Computed values

3C-SiC, interstitial tantalum atom, charge +3
functional: HSE06 (partly with r2SCAN force constants) + T-matrix
remark: not checked against measurements; the defect's scattering is probably a little low; a weak resonance can come from the cell's size; from a small supercell, whose images affect the defect strongly; rough, as a distortion around the defect is nearly unstable
phonon frequency at the scattering resonance: 2.9 THz